Simulation summary

formula	space group	theory	lowest zone-center optical phonon frequency (negative if imaginary) [cm^-1]
Ga₄BAs₅	R3m, No. 160	PET-OMAD-S (machine-learned potential)	44.10